Simulation summary

| formula | symmetry | case | method | result |
|---|---|---|---|---|
| ordered ZnTe0.5Se0.5 | R3m | T/K = 300 | r²SCAN+rVV10 | force from third-order IFCs as % of that from second-order IFCs at classical thermal displacements 21; four-phonon percentage of the total scattering rate of heat-carrying phonons 17; percentage contribution of tunneling to thermal conductivity 1 |
| Lu2Ge2O7 | C2/m | - | r²SCAN | highest polar LO phonon frequency 1029 1/cm |